GeSiO4 [Cmmm], (010) surface, 15.3 Å film | PBEsol | mean distance to the nearest neighbour 1.802 Å | distance between the film's outermost nuclei 14.64 Å | shortest distance between two atoms 1.702 Å
IrRu(11-20) [P-6m2, hexagonal], film 5.4 angstroms in thickness | PBEsol | mean distance to the nearest neighbour 2.555 Å | distance between the film's outermost nuclei 3.828 Å | shortest distance between two atoms 2.546 Å
Sn3PbO8(010) [Cmmm, orthorhombic], film 10.4 angstroms in thickness | PBE | mean distance to the nearest neighbour 2.068 Å | distance between the film's outermost nuclei 9.586 Å | shortest distance between two atoms 2.013 Å
ordered NiGe0.5Si0.5(001) [P2_1/m, monoclinic], film 5.7 angstroms in thickness | PBEsol | mean distance to the nearest neighbour 2.279 Å | distance between the film's outermost nuclei 4.416 Å | shortest distance between two atoms 2.250 Å
Al2NbTi3C2(11-20) [P3m1, trigonal], film 7.7 angstroms in thickness | PBE | mean distance to the nearest neighbour 2.237 Å | distance between the film's outermost nuclei 6.107 Å | shortest distance between two atoms 2.009 Å
Cu3Au-type Pt3Zn(111), film 9.1 angstroms in thickness | PBE | mean distance to the nearest neighbour 2.736 Å | distance between the film's outermost nuclei 6.900 Å | shortest distance between two atoms 2.725 Å
tetrataenite (FeNi), (110) face, film 8.7 angstroms in thickness | PBEsol | mean distance to the nearest neighbour 2.440 Å | distance between the film's outermost nuclei 6.960 Å | shortest distance between two atoms 2.423 Å
Cu, (111)-oriented film, ~10 Å thick, outermost Cu replaced by Pd | PBE | mean distance to the nearest neighbour 2.559 Å | height between the outermost atoms 8.680 Å | distance from a replaced site to the nearest atom of the rest of the film 2.675 Å
PdPtK4(11-20) [R-3m, rhombohedral], film 10.7 angstroms in thickness | PBEsol | mean distance to the nearest neighbour 3.173 Å | distance between the film's outermost nuclei 8.026 Å | shortest distance between two atoms 3.138 Å
Al5InP3As3 [Cm], (010) surface, 6.0 Å film | PBEsol | mean distance to the nearest neighbour 2.391 Å | distance between the film's outermost nuclei 4.822 Å | shortest distance between two atoms 2.339 Å
B2 AlPt [Pm-3m], (110) surface, 13.0 Å film | PBEsol | mean distance to the nearest neighbour 2.600 Å | distance between the film's outermost nuclei 10.93 Å | shortest distance between two atoms 2.520 Å
Ce2O3, (0001)-oriented film, ~12 Å thick, outermost O replaced by Se | PBEsol | mean distance to the nearest neighbour 2.505 Å | height between the outermost atoms 12.11 Å | distance from a replaced site to the nearest atom of the rest of the film 2.780 Å
CaMg [Cmmm], (100) surface, 5.9 Å film | PBE | mean distance to the nearest neighbour 3.337 Å | distance between the film's outermost nuclei 4.313 Å | shortest distance between two atoms 3.152 Å
AlIn2P2Sb(100) [Imm2, orthorhombic], film 8.4 angstroms in thickness | PBEsol | mean distance to the nearest neighbour 2.493 Å | distance between the film's outermost nuclei 6.931 Å | shortest distance between two atoms 2.341 Å
ordered MoS1.5Te0.5 [P2_1/m, monoclinic], two-dimensional (2D) nanosheet, 1L nanosheet | PBE+D3(BJ) | mean distance to the nearest neighbour 2.451 Å | height between the outermost atoms 3.506 Å | lattice constant a 3.236 Å | lattice constant b 5.566 Å
ordered Ga0.8Al0.2As(100) [Imm2, orthorhombic], film 6.0 angstroms in thickness | PBEsol | mean distance to the nearest neighbour 2.455 Å | distance between the film's outermost nuclei 4.513 Å | shortest distance between two atoms 2.439 Å
Li2MgZrO4 [I-4m2], (100) surface, 4.2 Å film | r2SCAN | mean distance to the nearest neighbour 2.046 Å | distance between the film's outermost nuclei 2.392 Å | shortest distance between two atoms 1.948 Å
ordered Hf0.5Zr0.5O2(010) [P2_1/m, monoclinic], film 3.6 angstroms in thickness | PBE | mean distance to the nearest neighbour 1.996 Å | distance between the film's outermost nuclei 1.925 Å | shortest distance between two atoms 1.993 Å
Al2PtTa(010) [Pmc2_1, orthorhombic], film 5.7 angstroms in thickness | PBEsol | mean distance to the nearest neighbour 2.602 Å | distance between the film's outermost nuclei 4.011 Å | shortest distance between two atoms 2.546 Å
fcc Rh(110), film 13.4 angstroms in thickness | PBEsol | mean distance to the nearest neighbour 2.612 Å | distance between the film's outermost nuclei 11.80 Å | shortest distance between two atoms 2.571 Å
Sc4AlInN6 [Pmmn], (010) surface, 14.2 Å film | PBE | mean distance to the nearest neighbour 2.118 Å | distance between the film's outermost nuclei 12.54 Å | shortest distance between two atoms 1.946 Å
Sn2MgGeO4, two-dimensional (2D) nanosheet | r2SCAN | mean distance to the nearest neighbour 2.054 Å | height between the outermost atoms 2.129 Å | lattice constant a 5.306 Å | mean distance from Sn to its 4 nearest neighbours 2.217 Å | mean distance from Ge to its 4 nearest neighbours 2.064 Å
1T-TiTe2 [P-3m1, trigonal], two-dimensional (2D) nanosheet, 4 layers thick | PBE+D3(BJ) | mean distance to the nearest neighbour 2.747 Å | height between the outermost atoms 22.75 Å | mean spacing of the layers 6.413 Å
Mo3Se5Te [Cm, monoclinic], two-dimensional (2D) nanosheet, 1L nanosheet | r2SCAN+D3(BJ) | mean distance to the nearest neighbour 2.547 Å | height between the outermost atoms 3.565 Å | lattice constant a 3.343 Å | lattice constant b 17.34 Å